{"compound": "Gd2CaTe4", "space_group": "C2/m", "method": "DFT (r2SCAN)", "compression modulus [GPa]": 29}
{"compound": "Mg2PbO4", "space_group": "Pbam", "method": "DFT (r2SCAN)", "compression modulus [GPa]": 139}